Computed values

Sc6As2PSe3 [#12], [100] axis strained uniaxially by +1.2% | r2SCAN | volume per atom: 20.2 A^3/atom
ZrTa2Hf3 [P4/mmm] | r2SCAN | volume per atom: 20.9 A^3/atom